Computed values

compound	symmetry	case	theory	result
hexagonal MoRuSi	P-6m2	cell parameters taken from MoRuGe	MACE-MPA-0 (machine-learned potential)	C44 36.54 GPa; polycrystalline Poisson's ratio ν (Hill average) 0.384; polycrystalline longitudinal sound velocity 5.732 km s⁻¹; polycrystalline shear wave velocity 2.492 km s⁻¹; θD from elastic constants 341.9 K
cubic Pd7Hg	Fm-3m	-	DFT-r2SCAN	VRH shear modulus G 43.13 GPa; E_VRH 119.3 GPa; C11 203.0 GPa; C12 154.8 GPa; C44 63.61 GPa; polycrystalline Poisson's ratio ν (Hill average) 0.384
tetragonal FeRu6Sb	P4/mmm	-	PET-OMat-S (machine-learned potential)	C44 108.7 GPa; polycrystalline Poisson's ratio ν (Hill average) 0.295; polycrystalline longitudinal sound velocity 5.456 km s⁻¹; polycrystalline shear wave velocity 2.944 km s⁻¹; θD from elastic constants 403.8 K
tetragonal Ta4Ir5P5	I-4	P = 4 GPa	DFT-PBEsol	V/N 17 Å³ per atom